Simulation summary

| Crystal | Symmetry | Case | Theory | Remark | Result |
|---|---|---|---|---|---|
| tetragonal PtPdGe4 | P4/mmm, tetragonal | on the lattice of PtPdSn4 | HSE06 | - | electronic density of states near the Fermi level (within about 0.2 eV) 0.436 states/eV per atom |
| orthorhombic Hg4Br5ClI2 | Fmm2, orthorhombic | - | r2SCAN+D4 | doubtful: it includes the strain energy of another functional's geometry | formation energy -0.65 eV atom⁻¹ |
| tetragonal Li2HfZn3 | P4/mmm, tetragonal | - | LDA | - | volume per atom 13.9 Å^3/atom |
| tetragonal Mg4Mn4Si3Ge | I4mm, tetragonal | +1% uniaxial strain along [110] | HSE06 | not the ground state; doubtful | E(ε) − E(0) 0.565 meV atom⁻¹; stress along the uniaxial loading direction (positive for tension) 0.976 GPa |